DFT results

TiN(111) with NH adsorbed at 100% of the lattice positions that the next N atoms would occupy, O atom (bonded to Ru, and to Ti of the surface; one of 2 alike) of intact adsorbed RuO4, areal coverage of 1.08 per square nanometer | r2SCAN+rVV10 (remark: an idealized termination; a bond of the surface opens) | O-Ru bond distance 1.87 Å | interatomic distance of the O-Ti bond (adsorbate to substrate) 1.92 Å | height along the surface normal, measured from the adsorbate-free slab's topmost heavy atom 2.4 Å